Calculated properties

| Compound | Space group | Case | Method | Remark | Result |
|---|---|---|---|---|---|
| NiSi2 | Fm-3m | Sn on Si's site | GGA-PBEsol | not checked against measurements | elastic dipole P, with Pij = P δij (positive for expansion of the host) 10.8 eV |
| fcc Rh | - | substitutional tantalum | GGA-PBEsol | this method missed its lab check | elastic dipole P, with Pij = P δij (positive for expansion of the host) 6.5 eV |
| CsCl-type RuAl | - | substitutional yttrium impurity at the aluminum site | RPBE | not checked against measurements | elastic dipole P, with Pij = P δij (positive for expansion of the host) 15.6 eV |
| diamond-cubic Ge | Fd-3m | Mg on Ge's site, in its lowest form at each charge | HSE06 hybrid DFT | - | principal value of the isotropic elastic dipole tensor, P, for q = -2 and EF = E_VBM (positive = expansive) 5.7 eV |
| Au | Fm-3m | interstitial H, in the lowest form on its migration path | GGA-PBEsol | this method missed its lab check | elastic dipole P, with Pij = P δij (positive for expansion of the host) 4.7 eV |
| body-centered cubic Nb | - | substitutional titanium | GGA-PBEsol | a doubtful electronic state; this method missed its lab check | elastic dipole P, with Pij = P δij (positive for expansion of the host) -1.2 eV |
| 3C-SiC | F-43m | substitutional iron impurity at the silicon site, minimum-energy configuration at every charge state | DD-r2SCAN | not checked against measurements | principal value of the isotropic elastic dipole tensor, P, for q = -1 and EF = E_VBM (positive = expansive) 7.0 eV |
| rock-salt TiC | - | substitutional tin impurity at the titanium site | r2SCAN meta-GGA | not checked against measurements | elastic dipole P, with Pij = P δij (positive for expansion of the host) 10.5 eV |
| beta-NiAl | - | substitutional magnesium impurity at the nickel site | GGA-PBEsol | not checked against measurements | elastic dipole P, with Pij = P δij (positive for expansion of the host) 10.0 eV |
| fcc Pt | - | lattice vacancy | GGA-PBEsol | this method missed its lab check | elastic dipole P, with Pij = P δij (positive for expansion of the host) -11.9 eV |
| rock-salt ZrN | Fm-3m | fluorine interstitial defect, in the lowest-energy configuration along its migration path | GGA-PBEsol | not checked against measurements | elastic dipole P, with Pij = P δij (positive for expansion of the host) 18.1 eV |
| fcc Al | - | substitutional cobalt | RPBE | the same calculation in PBEsol missed its lab check | elastic dipole P, with Pij = P δij (positive for expansion of the host) -6.1 eV |